formula; space group; case; theory; remark; result
ZnIn6GeN8; #156; neutral Vac_N (site 4 of 4), pure-element reservoirs, 32-atom supercell; PW91; doubtful: it includes the strain energy of another functional's geometry; formation energy 1.80 eV
Bi2TaSbO8; Cm; -; GGA-PBE; -; volume 14.3 Å³/atom